Relaxed structures from a DFT study of these cases:
- Sn on In's site with added F near the interface of amorphous HfO2 on amorphous In2O3
- Sn on In's site near the interface of amorphous HfO2 on amorphous In2O3

They can include metastable forms and reference structures, such as a clean host or a free molecule. Learned potentials proposed many of the starting structures, and made any amorphous part.

A periodic cell (FHf40In51O158Sn, charge +1, net moment 1 μB), relaxed in r2SCAN:
251
Lattice="11 0 0 0 11 0 0 0 26.2338" pbc="T T T"
O 10.885 9.512 0.014
Hf 5.453 5.544 0.249
Hf 7.712 8.186 0.215
O 5.841 9.512 0.233
O 9.515 7.197 0.288
O 10.949 4.599 0.397
In 9.827 0.249 0.625
O 1.07 0.861 0.551
O 3.801 6.538 0.568
O 7.724 0.888 0.737
In 1.734 5.745 0.678
O 2.697 3.719 0.98
O 2.79 9.71 1.123
In 5.721 0.386 1.371
In 0.746 2.925 1.367
In 4.34 8.361 1.461
O 3.772 1.312 1.577
O 6.463 7.333 1.7
O 8.644 9.387 1.678
O 9.898 2.013 1.859
In 10.669 8.393 1.919
In 7.922 2.878 2.003
O 5.543 4.681 2.034
O 1.443 7.328 2.141
In 2.119 0.191 2.447
O 6.084 2.073 2.621
In 4.177 3.121 2.661
O 0.977 4.817 2.866
O 8.215 4.711 3.081
O 0.166 10.259 3.077
O 5.591 10.186 3.186
O 1.351 2.003 3.263
In 7.432 9.151 3.325
In 6.457 5.977 3.407
O 4.223 7.535 3.437
In 10.121 5.41 3.599
O 9.92 7.519 3.743
In 2.337 6.498 3.81
In 10.286 1.451 3.883
O 8.244 1.971 4.049
O 3.467 4.551 4.141
In 6.316 0.962 4.54
O 2.644 10.604 4.503
O 4.324 2.024 4.617
In 1.544 3.647 4.626
O 7.076 7.581 4.563
O 10.397 3.47 4.754
In 4.196 9.085 4.873
O 7.841 10.409 4.941
In 0.763 9.643 5.042
O 6.364 5.013 5.348
O 2.21 8.099 5.318
In 8.249 3.636 5.379
O 1.24 5.632 5.544
O 10.698 0.533 5.692
O 9.167 5.549 5.655
In 8.895 7.585 5.687
In 4.74 3.745 5.775
In 3.197 0.916 6.135
O 5.061 10.707 6.114
O 6.695 2.421 6.17
O 1.831 2.607 6.413
O 10.314 8.955 6.47
In 8.966 10.648 6.638
O 4.6 7.966 6.708
In 10.716 4.986 6.96
In 6.011 6.365 6.999
In 2.596 6.771 7.003
O 4.155 5.262 7.188
O 7.475 7.937 7.243
O 4.218 2.425 7.435
In 0.317 1.665 7.516
O 9.638 3.173 7.47
O 1.878 10.939 7.616
In 5.703 9.452 7.843
In 6.045 1.506 7.891
O 1.518 5.061 8.124
O 7.405 10.852 8.067
O 9.998 6.485 8.275
O 10.123 0.175 8.377
In 2.936 3.651 8.525
In 0.373 9.358 8.547
O 7.205 5.302 8.597
O 1.66 7.754 8.569
O 4.714 0.133 8.936
In 8.219 7.263 9.119
O 1.465 2.217 9.332
O 5.925 7.997 9.339
In 8.71 3.604 9.36
In 2.646 0.38 9.623
O 6.646 2.479 9.634
In 0.629 6.147 9.656
O 9.573 8.914 9.673
In 8.712 10.912 9.989
O 4.026 4.306 10.127
O 10.406 4.484 10.126
In 6.013 4.535 10.154
O 1.287 10.046 10.448
O 9.351 1.891 10.642
In 5.427 0.875 10.86
O 6.816 10.28 10.861
In 0.373 2.911 11.091
F 4.176 9.768 11.115
O 7.893 7.446 11.209
Sn 5.391 8.026 11.23
O 3.514 1.446 11.256
O 7.779 4.32 11.335
O 3.478 7.289 11.27
O 0.512 7.175 11.433
O 1.672 4.649 11.601
O 5.706 6.022 11.686
In 9.751 8.307 11.782
In 2.046 8.675 11.821
In 3.63 5.322 11.998
O 9.084 10.303 12.065
O 6.78 1.07 12.418
In 8.318 2.628 12.437
O 0.932 1.59 12.744
In 7.662 5.975 12.702
O 10.229 3.688 12.917
In 0.211 5.523 12.902
In 2.982 2.29 13.114
O 4.508 3.674 13.098
O 5.857 8.594 13.104
In 10.542 0.002 13.32
O 0.26 9.056 13.303
In 7.279 10.162 13.273
O 9.528 6.824 13.373
O 3.127 8.983 13.586
O 9.271 1.542 14.013
O 7.152 3.317 14.137
O 1.649 3.856 14.245
O 4.008 6.043 14.181
O 3.672 0.959 14.567
Hf 0.112 2.646 14.621
O 6.792 5.898 14.568
O 0.792 6.381 14.733
O 8.753 9.25 14.667
Hf 5.426 4.262 14.816
Hf 4.485 8.047 14.781
In 2.254 10.386 14.835
O 6.905 0.305 15.116
Hf 10.469 7.999 15.12
O 0.532 0.539 15.155
Hf 2.444 5.465 15.528
Hf 7.955 2.161 15.637
O 9.651 3.611 15.655
O 6.217 8.377 15.747
O 1.221 8.79 15.743
O 3.616 3.817 15.929
O 3.875 9.719 16.1
Hf 4.927 0.603 16.194
O 5.917 2.565 16.278
O 9.25 6.5 16.258
O 3.356 7.158 16.344
Hf 7.184 6.794 16.43
Hf 8.09 10.027 16.484
O 9.155 0.781 16.589
O 0.874 2.458 16.626
O 5.723 5.333 16.699
O 10.04 9.297 16.884
Hf 9.401 4.713 17.305
Hf 0.11 0.752 17.406
O 1.766 5.044 17.375
Hf 2.279 8.496 17.427
O 8.048 3.198 17.498
O 6.259 10.681 17.452
O 3.653 1.147 17.608
Hf 2.58 3.102 17.659
O 7.803 8.333 17.747
O 1.526 10.384 17.886
Hf 6.255 3.968 18.015
O 7.665 5.597 18.244
O 0.674 7.463 18.157
O 4.412 3.416 18.558
O 10.626 4.436 18.794
Hf 9.927 8.594 18.817
O 8.49 10.338 18.805
O 10.091 1.534 19.033
O 1.508 1.65 18.954
Hf 6.569 9.651 19.119
O 3.183 9.017 19.236
Hf 2.933 0.129 19.387
Hf 1.22 5.806 19.392
O 5.836 7.821 19.413
O 2.14 3.87 19.639
O 3.161 6.253 19.584
O 9.074 7.16 19.896
O 4.979 10.728 19.882
Hf 0.248 2.904 20.136
O 6.141 4.458 20.085
Hf 7.151 6.385 20.228
O 10.513 9.867 20.246
Hf 8.946 0.572 20.415
Hf 4.1 3.645 20.527
O 7.215 1.775 20.577
Hf 4.037 7.633 20.56
O 0.53 7.388 20.682
O 3.666 1.681 20.79
O 7.191 10.216 21.044
O 0.3 4.888 21.19
O 1.94 10.718 21.213
O 9.589 2.461 21.331
O 8.438 5.113 21.299
Hf 5.635 0.754 21.529
O 5.496 6.618 21.565
Hf 0.859 9.071 21.75
Hf 7.464 3.459 21.824
Hf 9.906 6.512 21.849
O 1.096 2.439 21.991
O 3.211 4.711 21.973
O 7.815 7.579 21.978
O 5.387 2.83 22.139
O 2.794 8.009 22.095
O 9.336 0.096 22.357
O 10.02 8.505 22.648
O 4.266 10.89 22.711
Hf 2.489 1.041 22.815
Hf 8.051 9.539 22.875
Hf 1.327 4.427 23.028
O 6.489 4.743 23.22
Hf 10.246 1.75 23.274
O 0.591 6.412 23.261
Hf 6.575 6.758 23.418
O 6.79 0.295 23.49
O 8.233 2.746 23.498
Hf 4.455 4.387 23.603
O 6.182 8.793 23.649
O 0.828 0.557 23.814
O 2.998 2.81 23.803
O 1.165 8.998 23.841
O 9.121 6.28 23.897
O 10.764 3.619 24.004
O 4.641 6.393 24.1
Hf 2.649 7.288 24.068
O 2.526 5.219 24.477
Hf 5.046 10.286 24.528
Hf 10.471 7.859 24.704
O 8.591 9.021 24.797
O 3.154 0.422 24.851
O 3.537 8.909 24.931
O 9.365 1.08 25
Hf 7.442 1.749 25.085
In 9.388 4.713 25.281
O 4.958 3.878 25.51
O 6.907 6.557 25.488
O 5.489 1.135 25.552
O 1.271 7.35 25.63
Hf 1.79 10.095 25.555
In 3.527 2.247 25.863
O 7.862 3.556 26.153

A periodic cell (FHf40In51O158Sn, charge +1, net moment 1 μB), relaxed in r2SCAN:
251
Lattice="11 0 0 0 11 0 0 0 26.2338" pbc="T T T"
O 10.884 9.497 0.005
Hf 7.724 8.149 0.196
Hf 5.598 5.468 0.312
O 9.531 7.154 0.258
O 5.849 9.471 0.254
O 10.996 4.582 0.405
In 1.821 5.695 0.531
O 3.911 6.44 0.537
In 9.843 0.244 0.632
O 1.068 0.832 0.58
O 7.733 0.89 0.748
O 2.72 3.679 0.999
O 2.792 9.661 1.126
In 5.731 0.347 1.388
In 0.76 2.917 1.42
In 4.335 8.291 1.397
O 3.779 1.268 1.595
O 6.526 7.193 1.648
O 8.67 9.35 1.655
O 9.907 1.997 1.905
In 10.72 8.316 1.879
In 7.926 2.858 2.046
O 5.604 4.596 2.096
O 1.49 7.209 2.072
In 2.122 0.141 2.458
O 6.1 2.012 2.658
In 4.197 3.063 2.688
O 0.987 4.722 2.919
O 0.202 10.159 3.064
O 8.228 4.673 3.184
O 5.622 10.157 3.213
O 1.354 1.938 3.303
In 7.485 9.17 3.31
O 4.279 7.472 3.387
In 6.427 5.968 3.452
In 10.16 5.354 3.653
O 9.982 7.463 3.732
In 2.373 6.414 3.761
In 10.292 1.425 3.936
O 8.255 1.944 4.09
O 3.499 4.511 4.154
O 7.098 7.597 4.522
O 2.665 10.541 4.518
In 6.332 0.924 4.577
O 4.326 1.993 4.646
In 1.586 3.58 4.659
O 10.418 3.429 4.839
In 4.239 9.034 4.836
In 0.776 9.545 5.024
O 7.889 10.377 4.956
O 2.243 8.016 5.255
In 8.239 3.641 5.388
O 6.38 5.027 5.407
O 1.272 5.567 5.568
In 8.889 7.546 5.631
O 10.726 0.434 5.704
O 9.23 5.526 5.75
In 4.778 3.71 5.803
In 3.209 0.853 6.15
O 5.094 10.668 6.123
O 6.693 2.409 6.194
O 1.829 2.538 6.445
O 10.349 8.843 6.49
O 4.614 7.925 6.661
In 8.997 10.544 6.666
In 10.787 4.843 6.98
In 2.614 6.713 6.964
In 5.991 6.331 7.132
O 4.153 5.205 7.211
O 7.558 7.851 7.253
In 0.324 1.575 7.547
O 4.223 2.362 7.45
O 9.669 3.083 7.506
O 1.899 10.895 7.661
In 6.046 1.442 7.903
In 5.702 9.379 7.866
O 7.41 10.781 8.078
O 1.55 4.984 8.154
O 10.116 0.09 8.407
O 10.05 6.196 8.525
O 1.644 7.673 8.531
In 2.966 3.575 8.557
O 7.227 5.215 8.623
In 0.405 9.319 8.588
O 4.739 0.053 8.934
In 8.21 7.166 9.154
O 5.843 7.746 9.206
In 8.646 3.503 9.334
O 1.448 2.184 9.365
O 6.677 2.44 9.61
O 9.58 8.803 9.645
In 2.676 0.343 9.66
In 0.892 6.065 9.788
In 8.629 10.788 9.982
O 4.014 4.332 10.136
O 10.316 4.555 10.07
In 6.006 4.486 10.204
O 1.286 10.018 10.458
O 9.356 1.855 10.626
O 6.71 9.911 10.837
In 5.491 0.659 10.902
In 0.323 2.887 11.072
F 4.083 9.78 11.114
O 3.604 1.454 11.199
O 3.534 7.322 11.236
O 7.885 7.394 11.214
Sn 5.527 8.078 11.167
O 7.778 4.293 11.34
O 1.638 4.711 11.486
O 0.539 7.188 11.471
O 5.725 6.032 11.687
In 9.746 8.277 11.781
In 2.086 8.676 11.84
In 3.651 5.38 12.002
O 9.073 10.293 12.012
O 6.745 1.116 12.441
In 8.241 2.583 12.42
O 0.965 1.597 12.724
In 7.652 5.929 12.732
O 10.231 3.688 12.826
In 0.218 5.523 12.939
In 3.036 2.268 13.044
O 4.491 3.716 13.097
O 5.828 8.595 13.124
In 7.234 10.204 13.208
In 10.513 0.009 13.3
O 0.227 9.069 13.3
O 9.514 6.809 13.372
O 3.114 9.007 13.611
O 9.279 1.577 13.99
O 7.187 3.446 14.162
O 1.619 3.935 14.18
O 3.979 6.077 14.167
O 3.671 0.989 14.555
Hf 0.129 2.661 14.588
O 6.72 5.996 14.577
O 8.738 9.307 14.631
Hf 5.413 4.306 14.821
O 0.772 6.426 14.75
Hf 4.511 8.073 14.758
In 2.249 10.426 14.839
O 6.898 0.351 15.119
O 0.515 0.563 15.129
Hf 10.452 8.046 15.108
Hf 2.43 5.508 15.524
Hf 7.947 2.199 15.608
O 9.688 3.65 15.62
O 1.207 8.83 15.731
O 6.217 8.441 15.784
O 3.591 3.851 15.914
O 3.872 9.756 16.096
Hf 4.931 0.626 16.183
O 9.223 6.535 16.241
O 5.907 2.603 16.263
O 3.351 7.186 16.338
Hf 7.164 6.836 16.444
Hf 8.075 10.065 16.458
O 9.149 0.821 16.573
O 0.895 2.477 16.587
O 5.709 5.36 16.711
O 10.026 9.334 16.86
Hf 9.41 4.746 17.271
Hf 0.099 0.793 17.39
O 1.75 5.071 17.369
Hf 2.269 8.529 17.401
O 8.056 3.238 17.456
O 6.257 10.726 17.459
O 3.657 1.181 17.605
Hf 2.578 3.135 17.65
O 7.82 8.373 17.752
O 1.511 10.424 17.869
Hf 6.259 3.989 18.008
O 0.661 7.495 18.138
O 7.668 5.62 18.238
O 4.408 3.455 18.549
O 10.616 4.462 18.781
Hf 9.912 8.628 18.794
O 8.492 10.38 18.803
O 1.501 1.69 18.938
O 10.085 1.567 19.031
Hf 6.577 9.684 19.112
O 3.172 9.058 19.206
Hf 2.928 0.166 19.367
Hf 1.211 5.836 19.375
O 5.842 7.849 19.371
O 2.136 3.903 19.638
O 3.152 6.283 19.564
O 9.074 7.194 19.892
O 4.971 10.738 19.89
Hf 0.242 2.937 20.131
O 6.148 4.47 20.078
Hf 7.158 6.406 20.205
O 10.509 9.895 20.235
Hf 8.949 0.598 20.419
Hf 4.098 3.678 20.521
Hf 4.038 7.676 20.508
O 7.213 1.799 20.585
O 0.529 7.411 20.663
O 3.676 1.711 20.771
O 7.192 10.242 21.048
O 0.29 4.909 21.187
O 1.936 10.759 21.202
O 9.586 2.487 21.339
O 8.435 5.136 21.288
Hf 5.627 0.782 21.521
O 5.492 6.646 21.504
Hf 0.858 9.101 21.719
Hf 7.461 3.487 21.828
Hf 9.911 6.531 21.835
O 1.097 2.468 21.99
O 3.202 4.724 21.985
O 7.811 7.596 21.981
O 2.803 8.068 22.045
O 5.38 2.854 22.142
O 9.336 0.119 22.365
O 10.026 8.524 22.633
O 4.268 10.929 22.724
Hf 2.474 1.06 22.82
Hf 8.056 9.557 22.873
Hf 1.326 4.442 23.022
O 6.473 4.775 23.204
O 0.654 6.452 23.222
Hf 10.239 1.781 23.283
Hf 6.505 6.796 23.369
O 6.799 0.319 23.518
O 8.218 2.776 23.516
Hf 4.452 4.393 23.612
O 6.174 8.827 23.635
O 0.819 0.596 23.822
O 3 2.818 23.815
O 1.174 9.039 23.81
O 9.211 6.282 23.889
O 10.762 3.65 24.005
O 4.579 6.428 23.969
Hf 2.644 7.312 23.998
O 2.507 5.228 24.516
Hf 5.043 10.304 24.526
Hf 10.488 7.872 24.673
O 8.599 9.015 24.789
O 3.146 0.418 24.866
O 3.546 8.905 24.918
O 9.367 1.12 25.023
Hf 7.441 1.768 25.099
In 9.409 4.748 25.32
O 6.903 6.559 25.416
O 4.986 3.871 25.508
O 5.493 1.125 25.583
O 1.303 7.395 25.605
Hf 1.797 10.071 25.562
In 3.54 2.234 25.875
O 7.84 3.614 26.202

A periodic cell (FHf40In51O158Sn, charge +1, net moment 1 μB), relaxed in r2SCAN:
251
Lattice="11 0 0 0 11 0 0 0 26.2338" pbc="T T T"
O 10.868 9.466 0.017
Hf 7.702 8.13 0.2
O 5.834 9.472 0.244
Hf 5.541 5.48 0.322
O 9.51 7.155 0.299
O 10.96 4.539 0.434
O 1.062 0.781 0.55
In 1.82 5.618 0.507
In 9.784 0.189 0.611
O 3.857 6.448 0.581
O 7.715 0.854 0.718
O 2.69 3.637 0.98
O 2.71 9.566 1.183
In 0.734 2.801 1.262
In 5.742 0.341 1.383
In 4.371 8.305 1.427
O 3.78 1.239 1.584
O 6.458 7.219 1.656
O 8.625 9.355 1.67
O 9.879 1.948 1.853
In 10.639 8.367 1.907
In 7.923 2.89 2.029
O 5.569 4.605 2.102
O 1.452 7.203 2.098
In 2.119 0.154 2.455
O 6.107 2.014 2.629
In 4.182 3.052 2.686
O 8.255 4.785 2.94
O 1.061 5.077 2.854
O 0.191 10.206 3.059
O 1.372 2.046 3.201
O 5.603 10.152 3.201
In 6.507 5.945 3.442
O 4.244 7.537 3.422
In 7.466 9.181 3.356
In 10.115 5.408 3.589
O 10.01 7.519 3.758
In 10.29 1.469 3.881
In 2.436 6.482 3.878
O 8.257 2.063 4.091
O 3.49 4.518 4.149
O 7.166 7.573 4.529
O 2.648 10.607 4.501
In 6.332 0.978 4.575
O 4.346 2.022 4.636
O 10.462 3.501 4.608
In 1.576 3.651 4.636
In 4.223 9.099 4.865
O 7.882 10.473 4.924
In 0.772 9.629 5.046
O 2.231 8.092 5.312
O 6.427 5.012 5.394
In 8.304 3.61 5.534
O 1.303 5.604 5.587
O 10.697 0.519 5.665
O 9.248 5.514 5.662
In 8.945 7.543 5.707
In 4.789 3.742 5.807
O 5.082 10.701 6.122
In 3.21 0.899 6.154
O 6.692 2.399 6.219
O 1.814 2.563 6.387
O 10.336 8.944 6.469
O 4.621 7.957 6.658
In 8.971 10.617 6.657
In 10.781 4.989 7.035
In 2.647 6.776 7.044
In 6.017 6.365 7.122
O 4.19 5.246 7.201
O 7.539 7.923 7.239
O 4.207 2.405 7.447
O 9.642 3.152 7.368
In 0.337 1.61 7.523
O 1.885 10.912 7.615
In 6.022 1.472 7.935
In 5.708 9.398 7.886
O 1.597 5.058 8.15
O 7.395 10.813 8.084
O 10.108 6.534 8.279
O 10.107 0.148 8.379
In 2.965 3.616 8.589
O 7.285 5.25 8.583
O 1.713 7.752 8.61
In 0.366 9.315 8.575
O 4.722 0.077 8.939
In 8.287 7.196 9.105
O 5.832 7.74 9.192
O 1.474 2.188 9.329
In 8.692 3.494 9.322
In 2.651 0.351 9.642
O 6.725 2.499 9.58
In 0.718 6.095 9.722
O 9.566 8.89 9.675
O 10.436 4.388 9.932
In 8.615 10.826 9.995
O 4.073 4.323 10.137
In 6.064 4.533 10.172
O 1.258 10.044 10.456
O 9.336 1.82 10.637
O 6.688 9.903 10.829
In 5.44 0.625 10.939
In 0.335 2.9 11.072
F 4.059 9.787 11.104
O 3.571 1.455 11.208
O 7.909 7.378 11.178
Sn 5.553 8.066 11.159
O 7.829 4.309 11.33
O 3.573 7.327 11.254
O 0.515 7.191 11.45
O 1.657 4.718 11.508
O 5.75 6.027 11.691
In 9.735 8.298 11.791
In 2.093 8.664 11.783
In 3.659 5.372 11.977
O 9.039 10.296 12.044
O 6.73 1.114 12.434
In 8.238 2.582 12.413
O 0.952 1.601 12.717
In 7.675 5.928 12.725
O 10.23 3.695 12.863
In 0.235 5.522 12.93
In 3.019 2.283 13.056
O 4.49 3.713 13.101
O 5.827 8.593 13.124
In 7.222 10.206 13.226
In 10.522 0.026 13.267
O 0.212 9.075 13.304
O 9.523 6.813 13.375
O 3.091 8.985 13.59
O 9.265 1.567 13.991
O 7.18 3.426 14.16
O 1.63 3.908 14.199
O 3.987 6.063 14.176
O 3.66 0.977 14.549
Hf 0.113 2.664 14.586
O 6.743 5.977 14.573
Hf 4.494 8.061 14.742
O 8.705 9.26 14.658
Hf 5.414 4.3 14.812
O 0.774 6.411 14.752
In 2.232 10.408 14.809
O 6.887 0.339 15.124
O 0.508 0.558 15.122
Hf 10.443 8.034 15.1
Hf 2.432 5.493 15.524
Hf 7.94 2.191 15.609
O 9.675 3.636 15.639
O 1.193 8.822 15.732
O 6.185 8.415 15.796
O 3.592 3.837 15.926
O 3.85 9.747 16.084
Hf 4.917 0.612 16.176
O 5.901 2.591 16.266
O 9.227 6.524 16.257
O 3.34 7.177 16.337
Hf 7.157 6.824 16.433
Hf 8.067 10.053 16.462
O 9.138 0.808 16.576
O 0.884 2.465 16.598
O 5.704 5.352 16.706
O 10.025 9.338 16.871
Hf 9.4 4.734 17.283
Hf 0.091 0.771 17.377
O 1.753 5.061 17.378
Hf 2.263 8.521 17.392
O 8.044 3.225 17.469
O 6.24 10.702 17.458
O 3.651 1.164 17.608
Hf 2.572 3.119 17.644
O 7.814 8.357 17.756
O 1.506 10.41 17.878
Hf 6.246 3.977 18.001
O 7.654 5.609 18.244
O 0.66 7.485 18.156
O 4.401 3.435 18.558
O 10.613 4.446 18.791
Hf 9.899 8.609 18.788
O 8.477 10.365 18.808
O 1.499 1.67 18.946
O 10.083 1.539 19.03
Hf 6.565 9.664 19.109
O 3.167 9.03 19.21
Hf 2.919 0.147 19.361
Hf 1.211 5.818 19.376
O 5.836 7.828 19.391
O 2.129 3.883 19.646
O 3.156 6.247 19.597
O 9.076 7.167 19.9
O 4.962 10.722 19.891
Hf 0.238 2.913 20.123
O 6.143 4.451 20.086
Hf 7.153 6.384 20.206
O 10.496 9.862 20.245
Hf 8.945 0.572 20.416
Hf 4.086 3.663 20.522
Hf 4.031 7.658 20.523
O 7.209 1.773 20.59
O 0.534 7.384 20.688
O 3.667 1.693 20.782
O 7.18 10.214 21.052
O 0.283 4.885 21.199
O 1.931 10.729 21.205
O 9.586 2.46 21.336
O 8.43 5.115 21.299
Hf 5.62 0.759 21.518
O 5.486 6.623 21.525
Hf 0.846 9.078 21.731
Hf 7.455 3.464 21.823
Hf 9.908 6.508 21.838
O 1.091 2.443 21.994
O 3.196 4.702 22.004
O 7.81 7.57 21.993
O 5.377 2.834 22.148
O 2.8 8.043 22.071
O 9.33 0.09 22.365
O 10.02 8.495 22.652
O 4.262 10.902 22.725
Hf 2.472 1.032 22.812
Hf 8.048 9.53 22.872
Hf 1.32 4.415 23.02
O 6.474 4.746 23.221
O 0.642 6.418 23.244
Hf 10.242 1.749 23.269
Hf 6.502 6.768 23.377
O 6.793 0.288 23.515
O 8.229 2.754 23.506
Hf 4.456 4.361 23.615
O 6.165 8.797 23.644
O 0.817 0.551 23.808
O 3.009 2.782 23.819
O 1.161 8.991 23.838
O 9.198 6.252 23.912
O 10.776 3.607 24.029
O 4.575 6.395 24.005
Hf 2.636 7.279 24.017
O 2.495 5.193 24.532
Hf 5.035 10.278 24.524
Hf 10.473 7.832 24.693
O 8.586 8.991 24.801
O 3.138 0.377 24.88
O 3.534 8.873 24.942
O 9.369 1.091 25.01
Hf 7.438 1.736 25.079
In 9.389 4.689 25.303
O 6.886 6.537 25.438
O 4.966 3.867 25.527
O 5.483 1.113 25.565
O 1.283 7.342 25.639
Hf 1.788 10.031 25.565
In 3.563 2.203 25.861
O 7.834 3.562 26.172

A periodic cell (FHf40In51O158Sn, charge +2), relaxed in r2SCAN:
251
Lattice="11 0 0 0 11 0 0 0 26.2338" pbc="T T T"
O 10.882 9.508 0.02
Hf 7.716 8.169 0.211
Hf 5.59 5.495 0.333
O 9.523 7.168 0.27
O 5.853 9.493 0.251
O 0.003 4.586 0.407
In 1.836 5.69 0.517
O 3.904 6.475 0.538
In 9.83 0.253 0.631
O 1.072 0.836 0.583
O 7.733 0.905 0.744
O 2.719 3.693 1.002
O 2.772 9.639 1.164
In 5.74 0.365 1.392
In 0.76 2.913 1.403
In 4.37 8.315 1.429
O 3.78 1.277 1.595
O 6.504 7.216 1.657
O 8.659 9.368 1.668
O 9.905 2.005 1.894
In 10.696 8.346 1.902
In 7.926 2.881 2.05
O 5.579 4.618 2.111
O 1.45 7.179 2.086
In 2.128 0.162 2.474
O 6.102 2.027 2.658
In 4.189 3.073 2.702
O 0.974 4.778 2.917
O 8.225 4.714 3.116
O 0.199 10.191 3.068
O 5.61 10.152 3.197
O 1.365 1.98 3.288
In 7.481 9.181 3.333
O 4.256 7.492 3.404
In 6.454 5.965 3.465
In 10.127 5.385 3.643
O 9.981 7.497 3.748
In 2.377 6.441 3.799
In 10.288 1.439 3.917
O 8.254 1.987 4.095
O 3.48 4.521 4.163
O 7.115 7.598 4.532
O 2.658 10.567 4.518
In 6.323 0.947 4.58
O 4.327 2.008 4.647
In 1.57 3.61 4.672
O 10.423 3.447 4.778
In 4.223 9.053 4.849
In 0.77 9.586 5.04
O 7.875 10.422 4.95
O 2.225 8.047 5.276
O 6.386 5.023 5.415
In 8.257 3.625 5.456
O 1.263 5.594 5.568
O 10.712 0.474 5.694
O 9.211 5.528 5.7
In 8.9 7.556 5.673
In 4.772 3.724 5.813
O 5.086 10.678 6.119
In 3.207 0.87 6.155
O 6.686 2.404 6.205
O 1.829 2.556 6.441
O 10.333 8.897 6.487
O 4.598 7.932 6.659
In 8.979 10.589 6.664
In 10.754 4.933 7
In 2.612 6.741 6.996
In 5.984 6.345 7.131
O 4.15 5.219 7.219
O 7.521 7.895 7.243
O 9.634 3.126 7.445
In 0.318 1.6 7.534
O 4.214 2.376 7.455
O 1.884 10.896 7.634
In 6.032 1.452 7.914
In 5.703 9.386 7.854
O 1.545 5.015 8.143
O 7.399 10.795 8.089
O 10.104 0.127 8.396
O 10.064 6.403 8.369
In 2.944 3.593 8.556
O 7.248 5.228 8.608
O 1.661 7.705 8.573
In 0.372 9.32 8.57
O 4.728 0.057 8.935
In 8.243 7.185 9.113
O 5.821 7.751 9.191
O 1.454 2.174 9.348
In 8.666 3.497 9.338
In 2.66 0.338 9.637
O 6.688 2.449 9.609
In 0.745 6.066 9.737
O 9.56 8.856 9.664
O 10.381 4.426 10.044
In 8.62 10.812 9.988
O 4.029 4.297 10.134
In 6.019 4.493 10.172
O 1.255 10.033 10.447
O 9.327 1.824 10.645
In 5.466 0.661 10.902
O 6.687 9.913 10.858
In 0.324 2.86 11.075
Sn 5.516 8.078 11.143
F 4.055 9.771 11.104
O 3.576 1.436 11.201
O 7.877 7.389 11.185
O 7.779 4.287 11.343
O 3.536 7.319 11.251
O 1.638 4.697 11.501
O 0.505 7.174 11.454
O 5.714 6.029 11.663
In 9.723 8.287 11.774
In 2.059 8.662 11.785
In 3.638 5.358 11.967
O 9.038 10.292 12.037
In 8.232 2.572 12.425
O 6.709 1.122 12.453
O 0.952 1.579 12.735
In 7.636 5.928 12.701
O 10.219 3.675 12.866
In 0.215 5.509 12.915
In 3.026 2.262 13.035
O 4.487 3.704 13.091
O 5.788 8.586 13.111
In 7.201 10.197 13.199
O 0.191 9.051 13.302
In 10.494 10.996 13.309
O 9.493 6.79 13.358
O 3.038 8.994 13.599
O 9.261 1.556 14.005
O 3.945 6.057 14.15
O 7.182 3.402 14.189
O 1.617 3.924 14.183
O 3.675 0.978 14.549
O 6.685 5.959 14.537
Hf 0.117 2.659 14.581
O 8.697 9.261 14.641
O 0.757 6.417 14.746
Hf 4.446 8.036 14.695
Hf 5.402 4.263 14.813
In 2.218 10.444 14.802
O 6.896 0.32 15.123
O 0.505 0.578 15.147
Hf 10.385 7.973 15.083
Hf 2.412 5.479 15.51
Hf 7.948 2.166 15.625
O 9.674 3.595 15.659
O 6.138 8.39 15.731
O 1.095 8.894 15.765
O 3.589 3.831 15.915
O 3.803 9.749 16.104
Hf 4.921 0.622 16.187
O 9.162 6.455 16.189
O 5.895 2.568 16.272
O 3.292 7.191 16.297
Hf 7.124 6.792 16.397
Hf 8.066 10.042 16.456
O 9.177 0.757 16.593
O 0.921 2.512 16.588
O 5.693 5.326 16.7
O 9.925 9.06 16.9
Hf 9.382 4.726 17.286
Hf 0.113 0.872 17.42
O 1.786 5.07 17.383
Hf 2.312 8.581 17.375
O 8.04 3.205 17.483
O 6.27 10.745 17.469
O 3.621 1.142 17.604
Hf 2.595 3.141 17.66
O 7.651 8.378 17.66
Hf 6.257 3.978 18.022
O 1.365 10.387 17.971
O 0.756 7.48 18.124
O 7.651 5.62 18.235
O 4.424 3.412 18.565
O 10.628 4.493 18.775
O 8.561 10.297 18.824
Hf 10.133 8.64 18.946
O 10.07 1.614 19.034
O 1.503 1.712 18.954
Hf 6.603 9.696 19.121
O 3.189 9.081 19.18
Hf 2.929 0.182 19.4
Hf 1.251 5.846 19.355
O 5.845 7.876 19.388
O 2.153 3.919 19.645
O 3.184 6.297 19.594
O 9.043 7.287 19.861
O 4.98 10.738 19.911
Hf 0.241 2.975 20.142
O 6.14 4.496 20.084
Hf 7.154 6.429 20.208
O 10.548 10.002 20.35
Hf 8.959 0.606 20.431
Hf 4.108 3.692 20.534
Hf 4.043 7.716 20.52
O 7.22 1.822 20.585
O 0.463 7.527 20.589
O 3.682 1.721 20.781
O 7.212 10.269 21.051
O 0.307 4.971 21.172
O 1.972 10.771 21.23
O 9.595 2.516 21.345
O 8.457 5.167 21.263
Hf 5.642 0.798 21.535
O 5.497 6.688 21.507
Hf 7.475 3.513 21.822
Hf 9.904 6.577 21.844
Hf 0.881 9.146 21.789
O 1.11 2.513 21.991
O 3.212 4.743 21.992
O 7.826 7.607 21.993
O 2.788 8.091 22.05
O 5.39 2.874 22.146
O 9.306 0.171 22.393
O 10.024 8.563 22.661
O 4.273 10.96 22.739
Hf 2.487 1.097 22.835
Hf 8.056 9.59 22.892
Hf 1.33 4.483 23.012
O 6.48 4.811 23.183
O 0.672 6.511 23.182
Hf 10.242 1.818 23.291
Hf 6.505 6.828 23.383
O 6.798 0.343 23.523
O 8.218 2.81 23.517
Hf 4.464 4.416 23.615
O 6.17 8.857 23.627
O 0.817 0.617 23.799
O 3.017 2.844 23.828
O 9.233 6.304 23.894
O 1.179 9.064 23.854
O 10.767 3.695 24
O 4.577 6.455 23.964
Hf 2.648 7.338 24.018
O 2.502 5.255 24.516
Hf 5.044 10.329 24.537
Hf 10.481 7.899 24.698
O 8.59 9.04 24.808
O 3.141 0.44 24.883
O 3.548 8.929 24.936
O 9.377 1.163 25.033
Hf 7.444 1.799 25.104
In 9.406 4.771 25.332
O 6.901 6.577 25.423
O 4.992 3.904 25.512
O 5.495 1.152 25.586
O 1.291 7.387 25.615
Hf 1.806 10.094 25.599
In 3.56 2.258 25.881
O 7.84 3.634 26.202
